Simulation summary

C2H6N10O2 [P-1], at 4.5 GPa by LDA -> hole conductivity effective mass (directional harmonic mean) 2.602 m_e
C10H10Cl2HgN6O2 [P-1] by vdW-DF-cx (remark: doubtful) -> hole conductivity effective mass (directional harmonic mean) 1.737 m_e
Pb3STe2 [Immm] by GLLB-SC (remark: doubtful) -> hole conductivity effective mass (directional harmonic mean) 0.154 m_e
NaPtO6I [P312] by TM -> hole conductivity effective mass (directional harmonic mean) 2.988 m_e
GaSb3S2Se2Te2 [Cm] by r²SCAN+D3(BJ) -> hole conductivity effective mass (directional harmonic mean) 0.402 m_e
Zn3STe2 [P3m1], uniaxial strain ε = +0.5% along [1-100] by AK13 -> hole conductivity effective mass (directional harmonic mean) 0.439 m_e
ordered ScGa2Al0.5In0.5O6 [C2], uniaxial strain ε = +2% along [100] by GLLB-SC (remark: doubtful: the differences between the cells may be largely numerical noise or rounding) -> hole conductivity effective mass (directional harmonic mean) 2.724 m_e
wolframite-type scandium tantalate [P2/c], uniaxial strain ε = +2.4% along [010] by TM (remark: doubtful) -> hole conductivity effective mass (directional harmonic mean) 1.767 m_e
MgZn5S3Te3 [P3m1] by r2SCAN -> hole conductivity effective mass (directional harmonic mean) 0.378 m_e
ordered In0.5Ga0.25Al0.25P [R3m], +1.6% (0001) biaxial strain by LDA -> hole conductivity effective mass (directional harmonic mean) 0.179 m_e
Au2InAlSSe3 [P1] by optB86b-vdW+U -> hole conductivity effective mass (directional harmonic mean) 0.547 m_e
ilmenite-type zinc metastannate [R-3], uniaxial strain ε = -1% along [0001] by PBEsol -> hole conductivity effective mass (directional harmonic mean) 2.602 m_e, E_strain 0.669 meV per atom, uniaxial stress (+ tensile, − compressive) -1.683 GPa